DFT results

| compound | case | theory | remark | result |
|---|---|---|---|---|
| amorphous SiO2 with 4.1 OH per nm², carrying the product of O-H* + Mo(PhEt)2 → O-Mo(PhEt)(PhEt·H)* | reaction Mo(PhEt)(PhEt·H)* + H2 → MoH(PhEt)* + PhEt·H2, lateral cell area 1.45 nm², under 10 Pa of gas | transition-state theory on ωB97M-V//r²SCAN+rVV10 | not checked against measurements; a lower path may exist; one patch of a glass that a learned potential made; the precursor's own reaction is doubtful; the slab has a lower form; with estimated vibrations | Arrhenius activation energy for reaction from the adsorbed state (250 °C) 1.03 eV; base-10 logarithm of the unimolecular rate constant from the adsorbed state in s⁻¹ at 250 °C 1.3; log10 of the reverse rate constant in s⁻¹ at 250 °C 9.7; base-10 logarithm of the reactive sticking coefficient, 250 °C -13.1 |
| gaseous TaI | name: tantalum monoiodide | PBE0-D3(BJ)//ωB97X-D3(BJ) | a ground state's spin is unsure | electronic energy difference (triplet minus quintet) 0.29 eV |
| amorphous Si3N4 with 4.3 NH2 and 4.3 NH per nm² | reaction N-H* + WF6 → N-WF5* + HF at a full inhibitor layer of acetic acid (bound by AcOH + NH2* → C2H3O2* + NH3; 4.3 per nm²), less one molecule per cell,, 1.16 nm² cell, gas at 10 Pa | transition-state theory on rev-vdW-DF2//r²SCAN+rVV10 | not checked against measurements; its edge-sharing tetrahedra may be unusually reactive; one patch of a glass that a learned potential made; the slab has a lower form; with estimated vibrations | log10 of the site-normalised net rate (s⁻¹) at 250 °C, parallel reactions not considered -6.8; log10 of the site-normalised net rate (s⁻¹) at 400 °C, parallel reactions not considered -5.4; log10 of the site-normalised net rate (s⁻¹) at 550 °C, parallel reactions not considered -4.4 |
| a-InGaZnO$_{4}$ | O atom (bonded to 1 In, 1 Ga and 1 Zn; 2.63 Å from the defect) at interstitial H (charge -1; as H on metal; nearest metals Ga at 1.8 Å, In at 2.0 Å, Zn at 2.3 Å, Ga at 2.9 Å and In at 3.2 Å) | r²SCAN | not checked against measurements; a learned potential made the glass; usually not the lowest form at this charge; includes a lasting rearrangement of the glass; without the cell's charged background, about 0.2 eV higher per unit of positive charge; with the core hole its sign may differ | initial-state ΔBE(O 1s) vs. the O mean in the defect-free film 0.16 eV; O 1s binding energy shift in the initial-state approximation, relative to the same atom without the defect -0.14 eV |
| amorphous HfO$_{2}$ surface with 6.7 F atoms per nm² | inhibitor layer of (dimethylamino)trimethylsilane (bound by SiMe3(NMe2) + F* → C2H6N* + SiC3H9F), 1.19 nm² supercell | r²SCAN+rVV10 | this method missed its lab check on layers' densities and losses; another form might fill its gaps; one patch of a glass that a learned potential made; the slab has a lower form; this layer may not form | ΔE per molecule added, θ = 1.7 → 2.5 nm⁻² -0.06 eV; ΔE per molecule added, θ = 2.5 → 3.3 nm⁻² 0.46 eV |
| amorphous Al2O3 | one N2 molecule, at one cell's bottleneck, in a ring of 5 Al and 5 O atoms, centred 0.79 Å from the nearest atom of the undisturbed glass, closest contact N to Al 2.18 Å | rev-vdW-DF2 on r²SCAN+rVV10 geometries | not checked against measurements; a learned potential made the glass; bonds of the glass change; for the intact gas, which may also react with the glass; a lower path may be missing | gas permeation barrier, taken as the maximum insertion energy along the easiest path through the glass with respect to the free gas 5.48 eV; diffusion activation energy E$_{D}$ (maximum along the most favourable pathway through the glass, measured from the most stable site) 4.49 eV |
| H/Si(100)-(2×1) at one H per dimer atom | reaction SnCl4 → SnCl3* + Cl* (opening one of the surface's Si-Si bonds), 1.18 nm² supercell | optB88-vdW//r²SCAN+rVV10 | r2SCAN+rVV10 missed its lab check on barriers; other bonds change too | barrier height measured from the adsorbed state 1.15 eV; E$_{TS}$ relative to the separated reactants 0.64 eV |
| pristine m-ZrO$_{2}$($\bar{1}$11) | ordered monolayer of the amine C4H11N (R-NH2 → RNH2*, R = butyl), areal density 2.25 nm⁻², 1-molecule supercell | optB88-vdW on rev-vdW-DF2 geometries | not checked against measurements | monolayer formation energy per molecule from the uncoated substrate and the vapor (negative values favorable) -1.79 eV |